At the PBEsol level, Ca2 Cd1 Te3 (Immm, no. 71) shows a volume of 30 Å³/atom. According to PBEsol, Ga4Al3P3As4 (Imm2) has a volume of 22 Å³/atom. At the MACE-MPA-0 (machine-learned potential) level, Bi6 O12 Os1 (R-3, no. 148) (at 12 GPa) shows a volume of 14 Å³/atom. According to r²SCAN, In3Al2GaN5As (Cm) (-1% uniaxial strain along [010]) has a volume of 15 Å³/atom. At the PET-MAD-S 1.6 (machine-learned potential) level, Ag12 Sb1 Sn3 (Fmm2, no. 42) shows a volume of 19 Å³/atom. At the PBEsol level, VSiO2 (R-3m) shows a volume of 10 Å³/atom. At the PBEsol level, In2 N1 P1 (P3m1, no. 156) (ordered, space group P3m1, 12% unlike pairs) shows a volume of 20 Å³/atom. At the PET-OMat-S (machine-learned potential) level, Hg1 Mg2 S4 Zn1 (Cm, no. 8) (biaxially strained by +3% in the (010) plane) shows a volume of 24 Å³/atom.